Calculated properties

F-43m CdS(110) on Fd-3m CoAl2O4(110) by r2SCAN+rVV10 with HSE06 band edges -> valence band offset (CdS relative to CoAl2O4) 0.274 eV, conduction band offset (CdS relative to CoAl2O4) -2.70 eV
Fm-3m BaO(100) on I4/mmm BaO2(001) by r2SCAN+rVV10 with HSE06 band edges -> valence band offset (BaO relative to BaO2) 0.865 eV, conduction band offset (BaO relative to BaO2) 0.235 eV